Computed values

Compound	Case	Functional	Remark	Result
SiO2(101) (α-cristobalite, 4.9 single silanols/nm²)	band of the O-H stretch of weakly hydrogen-bonded OH bonded to Si (one mode per cell) at the reacting site before the step O-Ru(EtCp)* + N2H4 → O-Ru(NHNH2)* + EtCpH (earlier: Ru(EtCp)(dmpd) binds at O-H and loses dmpd as Hdmpd; dmpd = 2,4-dimethylpentadienyl), supercell cross-section 1.6 nm²	DFT-PBEsol	another conformer than in r2SCAN+rVV10	average bond length for the stretching mode 0.986 Å
amorphous Si3N4 slab bearing 4.3 NH2 and 4.3 NH per square nanometer of surface	band of the N-H stretch of weakly hydrogen-bonded NH bonded to Hf and two Si (one mode per cell) at the reacting site after the step N-H* + Hf(NMe2)4 → N-Hf(NMe2)3* + HNMe2, supercell cross-section 1.2 nm²	r2SCAN+rVV10	one small patch, and a learned potential made the glass; the product may have lower forms	average bond length for the stretching mode 1.027 Å; axial component of the bond's Cartesian interatomic force constant 35.9 eV/Å²; H···N hydrogen-bond length 2.23 Å
otherwise H-covered Si(111)	band of the Si-Cl stretch of Cl bonded to Si (one mode per cell) at the reacting site after the step SiHCl3(g) → SiHCl2* + Cl* (at two neighbouring top atoms (bare Si and bare Si)), 1.2 nm² cell	r2SCAN+rVV10	the product may have lower forms	average bond length for the stretching mode 2.083 Å; axial component of the bond's Cartesian interatomic force constant 13.1 eV/Å²